First-principles data

crystal & symmetry & system & theory & remark & result \\
\hline
CH4N2S & P-421m & - & rVV10 & - & hole conductivity effective mass (directional harmonic mean) 2.165 mₑ \\
Cs2ScI5 & P4/mmm & -0.75% uniaxial strain along [001] & HSE06 & doubtful & hole conductivity effective mass (directional harmonic mean) 0.931 mₑ \\
C12H8AuN5O3 & #5 & - & r²SCAN+D3(BJ) & doubtful & hole conductivity effective mass (directional harmonic mean) 2.237 mₑ \\
Sn4H8N2S2 & #15 & under biaxial strain of -2% in the (001) plane & r²SCAN+rVV10 & - & hole conductivity effective mass (directional harmonic mean) 2.219 mₑ; elastic strain energy 1.140 meV per atom; avg. in-plane stress (+ = tension) -0.585 GPa \\
GaHg2CuTe4 & #82 & - & TASK & - & hole conductivity effective mass (directional harmonic mean) 0.088 mₑ \\
C4H10N2S4 & #14 & +3% shear deformation between [010] and [001] & r²SCAN+D3(BJ) & - & hole conductivity effective mass (directional harmonic mean) 1.337 mₑ; elastic strain energy 0.585 meV per atom; shear stress τ 0.502 GPa \\
BiLuC3N6 & #146 & under biaxial strain of +1% in the (0001) plane & LAK & doubtful & hole conductivity effective mass (directional harmonic mean) 1.944 mₑ \\
RbSeO2F & #11 & - & PBEsol & - & hole conductivity effective mass (directional harmonic mean) 3.643 mₑ \\
ZnAs2F12 & #2 & - & optB88-vdW & doubtful & hole conductivity effective mass (directional harmonic mean) 5.896 mₑ \\
Bi2CaO6 & #162 & under biaxial strain of +1% in the (10-10) plane & TM & - & hole conductivity effective mass (directional harmonic mean) 3.811 mₑ \\
zinc-blende beryllium telluride & - & - & r2SCAN & - & hole conductivity effective mass (directional harmonic mean) 0.285 mₑ \\
CdC2N2S2 & #15 & - & LDA & - & hole conductivity effective mass (directional harmonic mean) 1.436 mₑ \\
Tl2PbSe2O8 & #166 & - & PBEsol & doubtful: two programs disagree under PBEsol & hole conductivity effective mass (directional harmonic mean) 2.554 mₑ \\
lanthanum chromite & #167 & under biaxial strain of +1.5% in the (10-10) plane & PBEsol & doubtful & hole conductivity effective mass (directional harmonic mean) 5.508 mₑ \\
AuNa2K3O2Te & #115 & under biaxial strain of +2% in the (001) plane & PBEsol & - & hole conductivity effective mass (directional harmonic mean) 1.448 mₑ; elastic strain energy 3.139 meV per atom; avg. in-plane stress (+ = tension) 0.987 GPa \\
Rb2TeCl4Br2 & #139 & uniaxially strained by -0.8% along [110] & GLLB-SC & - & hole conductivity effective mass (directional harmonic mean) 1.588 mₑ \\
I2Br & #5 & uniaxially strained by +0.5% along [100] & rev-vdW-DF2 & - & hole conductivity effective mass (directional harmonic mean) 0.795 mₑ; elastic strain energy -0.005 meV per atom; uniaxial stress σ (positive in tension) 0.045 GPa \\
KRbS5 & #8 & using the RbKSe5 cell parameters & r2SCAN & - & hole conductivity effective mass (directional harmonic mean) 1.675 mₑ \\
SbN9 & #148 & - & r²SCAN+D3(BJ) & - & hole conductivity effective mass (directional harmonic mean) 1.322 mₑ \\
PdAgCsSe2 & #44 & - & r2SCAN & doubtful: the gap is so narrow that the bands may be inverted & hole conductivity effective mass (directional harmonic mean) 0.723 mₑ \\
CH8N4O4Te & #2 & - & r²SCAN+D3(BJ) & - & hole conductivity effective mass (directional harmonic mean) 2.629 mₑ \\
SrPbSn2O6 & I-42m & -1.5% biaxial strain in the (100) plane & PBEsol & - & hole conductivity effective mass (directional harmonic mean) 1.427 mₑ; median optical transition energy 6.871 eV; elastic strain energy 5.786 meV per atom; avg. in-plane stress (+ = tension) -4.486 GPa \\
ScAl2Ga2N5 & I-4m2 & - & r2SCAN & - & hole conductivity effective mass (directional harmonic mean) 0.957 mₑ \\
C9H9NO2 & #2 & under biaxial strain of -2.4% in the (001) plane & rVV10 & doubtful & hole conductivity effective mass (directional harmonic mean) 6.852 mₑ \\